DFT results

Q: What does rev-vdW-DF2 give for the surface reaction acac(ads) → CH3C(O)CC(CH3)O(ads) + H(ads) on Ir(111) (acac: acetylacetonate) (remark: not checked against measurements)?
A: The reaction energy for separately adsorbed reactants and products is -0.39 eV.